## interstitial H near the interface of amorphous SiO2 on amorphous InGaZnO4, 1.9 Å into the amorphous InGaZnO4 from interface 2, bonded to 1 O at charge +1, bonded to 1 O at charge -1
r2SCAN results
remark: one site in one model; one charge is only metastable; the H stays a proton, with its electrons on the stack's own atoms; the same calculation in HSE06 missed its lab check
Fermi level above the amorphous InGaZnO4 VBM at which charge states +1 and 0 have equal formation energy: 3.28 eV

## an O vacancy with added 2 H near the interface of amorphous Al2O3 on amorphous InGaZnO4, 1.2 Å into the amorphous Al2O3 from interface 1
TASK results
remark: one site in one model; the passivant doesn't stay bonded at the defect; includes a wider rearrangement of the stack; an unsure charge correction; its depth differs with its charge; the same calculation in HSE06 missed its lab check
Fermi level above the amorphous InGaZnO4 VBM at which charge states +4 and +2 have equal formation energy: 1.73 eV